Calculated properties

Calculations on Y3CuSiS7 [P63] with HSEsol yield a computed band gap of 2.59 eV. Calculations on the (110) facet of MgRh2Ge [Fm-3m] with the study of adsorption in the RPA (on RPBE's orbitals and structures) yield an energy of CO on one atom less that at its best other site, in the RPA of -0.20 eV. With r²SCAN+rVV10, we obtain for the (331) facet of Li2CuGe [F-43m] a surface energy of 1.05 J/m2. With TASK, we obtain for tetragonal SrWO4 a computed excess of the least direct gap over the band gap in TASK of 0.00 eV.